At the HSE06 level, a substitutional Mn impurity at the In site (Mn_In) in InAlP2 (space group No. 115) shows a r_min(Mn–P), charge state q = 0 of 2.43 Å, an off-centre displacement of the Mn atom at charge 0 of 0.01 Å, a r_min(Mn–P), charge state q = -1 of 2.47 Å and an off-centre displacement of the Mn atom at charge -1 of 0.01 Å.